Simulation summary

crystal  symmetry  system  functional  result
AgPt8  I4/mmm  -  DFT-PBEsol  D(E) averaged from about 0.2 eV below to about 0.2 eV above EF 1.482 states/eV per atom
Zn4As  Pm-3m  -  DFT-PBEsol  D(E) averaged from about 0.2 eV below to about 0.2 eV above EF 0.363 states/eV per atom; elastic stiffness c11 112.5 GPa; elastic stiffness c12 6.36 GPa; elastic stiffness c44 -9.85 GPa
Ga2AuNiZn4  P4/mmm  lattice fixed to that of Zn4NiCuGa2  DFT (LDA)  D(E) averaged from about 0.2 eV below to about 0.2 eV above EF 0.346 states/eV per atom
TaMn2S4  C2/m  -  TM  D(E) averaged from about 0.2 eV below to about 0.2 eV above EF 0.659 states/eV per atom; spin polarisation of the electronic states near the Fermi level -19.19 %; largest single-site spin moment (m_max) 2.579 μ_B